At the r²SCANh level, orthorhombic magnesium tetraboride (Pnma, No. 62) (+1.2% biaxial strain in the (001) plane) shows a theoretical band gap of 0.74 eV. At the M06-2X level, tetragonal CuAl2PSe2 (I-4m2, No. 119) shows a theoretical band gap of 4.63 eV. According to HISS, WMo2Te6 (C2/m) (-1.2% biaxial strain in the (001) plane) has a theoretical band gap of 0.00 eV. According to r2SCAN meta-GGA, tetragonal Sc5Co4Pd (P4/mmm, No. 123) (-1% biaxial strain in the (001) plane) has a theoretical band gap of 0.00 eV. According to HSE06+D3, LaFCl2 (R3m) (at 8 GPa) (remark: doubtful: two programs disagree under rev-vdW-DF2) has a theoretical band gap of 5.30 eV. At the PBE0 level, orthorhombic Y3NbO7 (Cmcm, No. 63) (+2.4% biaxial strain in the (001) plane, other dimensions held) shows a theoretical band gap of 5.18 eV. According to GW (G0W0@r²SCAN), orthorhombic sulphur dioxide (Aea2, No. 41) (-1% uniaxial strain along [010]) has a theoretical band gap of 7.00 eV. According to HSE12s, trigonal PdAuIn2 (P-3m1, No. 164) has a theoretical band gap of 0.00 eV.